DFT results

Within HISS + one-dimensional multiphonon theory with HSE06 coupling, a vacancy of O next to a vacancy of O in HfZrO4 in Pc (on the O site with 2 Hf + 1 Zr neighbours at a mean 2.11 Å and the O site with 2 Hf + 2 Zr neighbours at a mean 2.19 Å, net spin 1 μB at charge +3 and 0 μB at charge +2, in a metastable form at charge +3) (remark: one charge is never the lowest (negative U); the pair isn't bound at some charges; from an extrapolated curve; other routes probably dominate; such values missed their lab check badly, and real capture can be far faster) is found to have an electron trapping cross-section at 300 K, direct multiphonon mechanism, trap charge +3 before capture of 6.6e-18 cm². Within DFT-HSE06, a silver-on-zinc substitution (Ag_Zn) in cubic ZnS (M_tot = 2 μ_B at q = +1, M_tot = 1 μ_B at q = 0) (remark: from an extrapolated curve; such values missed their lab check) is found to have a Franck–Condon energy EFC in final charge state +1, from the ground-state geometry of initial charge state 0 of 0.16 eV and a Huang–Rhys factor on the q = +1 potential energy surface, starting from the q = 0 structure of 8.5.